First-principles data

## TiPt2Al in P4/mmm
HSE results
D(E) averaged from about 0.2 eV below to about 0.2 eV above E_F: 0.357 states/eV per atom
Fermi velocity averaged over the Fermi surface: 5.448 10⁵ m/s

## TiAlN2 (titanium aluminum nitride) in No. 8
r2SCAN+rVV10 results
remark: doubtful: it includes the strain energy of another functional's geometry
energy relative to the ordered P3m1 structure: -84.58 meV/atom

## NiTaNb2W4 in C2/m, on the lattice of TiTaNb2W4
AM05 results
D(E) averaged from about 0.2 eV below to about 0.2 eV above E_F: 0.850 states/eV per atom

## Ge8SiC7 in No. 156, under an applied pressure of 1 GPa
rev-vdW-DF2 results
average volume per atom: 13.5 Å^3/atom

## intermetallic Ru3CuCo3 in No. 160
GGA-PBEsol results
average volume per atom: 11.9 Å^3/atom

## Zr2SSe3 in No. 25
r2SCAN+D3(BJ) results
average volume per atom: 24.9 Å^3/atom

## Ba2BO3Br in No. 150
HSE results
theoretical smallest valence-to-conduction band gap at the same k-point: 4.173 eV

## intermetallic IrCo4Ni2 in No. 160
PBEsol+DMFT results
largest long-lived d-shell local moment in the paramagnetic state: 1.000 Bohr magnetons
largest instantaneous d-shell magnetic moment: 1.683 Bohr magnetons
QP mass enhancement: 2.363

## intermetallic AlGa in No. 63, cell parameters taken from AlSb
GGA-PBEsol results
mean nearest-neighbour distance: 2.809 Å
average distance from the Ga site to its 5 nearest neighbors: 2.904 Å

## Rb2Ge3Te5 in No. 12
GGA-PBEsol results
lowest zone-center optical phonon frequency (negative if imaginary): 22.15 cm-1

## intermetallic SrPt2Zn3 in No. 191
vdW-DF-C09 results
D(E) averaged from about 0.2 eV below to about 0.2 eV above E_F: 0.400 states/eV per atom

## In2Al3As3Sb2 in No. 44
HSE results
average volume per atom: 27.4 Å^3/atom

## BaNbSb2O8 in No. 164, cell parameters taken from BaNbP2O8
GGA-PBEsol results
D(E) averaged from about 0.4 eV below to about 0.4 eV above E_F: 0.242 states/eV per atom

## W in No. 225
r²SCAN results
calculated density: 18.79 g/cm3
mean nearest-neighbour distance: 2.843 Å
a-axis lattice constant: 4.021 Å
average distance from the W site to its 12 nearest neighbors: 2.843 Å
experimental value: W (cubic, Im-3m): density 19.3 g/cm³; W (γ (fcc, A1), Fm-3m): a = 4.13 Å (film, 298 K)

## intermetallic UPtSn in No. 189, +1% strain applied along the [1-100] axis
r²SCAN results
D(E) averaged from about 0.2 eV below to about 0.2 eV above E_F: 0.740 states/eV per atom
near-E_F spin polarization: 68.88 %
maximum spin magnetic moment on a single atom: 2.589 Bohr magnetons
stress along the uniaxial loading direction (positive for tension): 1.159 GPa

## K5AuO2Se in No. 123
GGA-PBEsol results
theoretical band gap: 1.51 eV

## Al2GeS in No. 122, under an applied pressure of 4 GPa
mBJ results
theoretical band gap: 1.67 eV

## MgBi4O8 (magnesium bismuth oxide) in No. 2
MACE-MPA-0 (machine-learned potential) results
average volume per atom: 15.9 Å^3/atom

## Y3Ga2Al2N7 (yttrium gallium aluminum nitride) in No. 160
HSE results
theoretical band gap: 1.43 eV

## Na2ScRuO6 in I4/mmm
PBEsol+DMFT results
largest long-lived d-shell local moment in the paramagnetic state: 0.295 Bohr magnetons
largest instantaneous d-shell magnetic moment: 1.724 Bohr magnetons
QP mass enhancement: 1.161

## Al3PAs2 in P-3m1
PET-OMat-S (machine-learned potential) results
remark: without LO-TO splitting
top zone-centre optical mode: 300 cm-1

## Mo2ReSnS8 in Pm
BEEF-vdW results
remark: doubtful: it includes the strain energy of another functional's geometry
enthalpy of formation: -0.43 eV per atom

## In5N2As2Sb in No. 160, +1% strain applied along the [0001] axis
SOGGA results
theoretical band gap: 0.00 eV

## YInS3 (yttrium indium sulfide) in No. 36
PET-OMAD-S+D3(BJ) (machine-learned potential) results
enthalpy of formation: -1.42 eV per atom